Pb4S2SeTe [P4mm], +1.5% uniaxial strain along [100]; HSE06; theoretical electronic band gap 0.58 eV
monoclinic Ag-Cu-Al compound Ag3CuAl2 [Pm]; optB88-vdW; average DOS within approximately ±0.2 eV of the Fermi level 0.248 states/eV per atom
CuAlSn2O6 [R3], at 16 GPa; PBEsol; wavenumber of the lowest-lying optical phonon at the Brillouin zone centre (negative if imaginary) 101.6 cm⁻¹
trigonal Sn2GeSi9 [P3m1]; rev-vdW-DF2; wavenumber of the lowest-lying optical phonon at the Brillouin zone centre (negative if imaginary) 37.89 cm⁻¹
CaPb2TeO6 [C2/m]; r2SCAN; ΔH_f -1.72 eV per atom
CdGeO3 ilmenite [R-3]; r2SCAN (remark: without LO-TO splitting); highest Γ-point phonon frequency 704 cm⁻¹
monoclinic niobium selenide (Nb2Se5) [C2/c]; r2SCAN; volume per atom 25.1 Å³ per atom
monoclinic indium aluminum gallium sulfide (In2AlGaS4) [C2]; B3PW91; theoretical direct gap E_g,dir 1.720 eV
YPd [Cmcm], -1.2% uniaxial strain along [010]; PBEsol (remark: without LO-TO splitting); highest Γ-point phonon frequency 178 cm⁻¹
triclinic CsLiTeBr5Cl [P1]; PET-OMAD-S (machine-learned potential); volume per atom 36.7 Å³ per atom
rhombohedral sodium lithium calcium phosphide (Na2Li2CaP2) [R-3m], uniaxially strained by -2.4% along [1-100]; HSE06; theoretical electronic band gap 1.79 eV
rhombohedral magnesium gallium hafnium oxide (MgGa2HfO6) [R3]; r2SCAN (remark: doubtful); hole effective mass m_h* harmonically averaged over directions 2.325 m_e
hexagonal H4NF, at 12 GPa; HSE06; theoretical electronic band gap 8.24 eV
rhombohedral Ga3AlP2Sb2 [R3m], uniaxially strained by +1.2% along [11-20]; CAM-B3LYP+SOC; volume per atom 24.7 Å³ per atom
orthorhombic magnesium gallium silicide (Mg2GaSi) [Amm2]; HSE06; wavenumber of the lowest-lying optical phonon at the Brillouin zone centre (negative if imaginary) 130.8 cm⁻¹
SrSnF6 [R-3]; PBEsol; wavenumber of the lowest-lying optical phonon at the Brillouin zone centre (negative if imaginary) 72.67 cm⁻¹; ⟨ε_∞⟩ 2.457; zero-frequency electronic refractive index (directional average) 1.567; optical birefringence (extraordinary minus ordinary) 0.041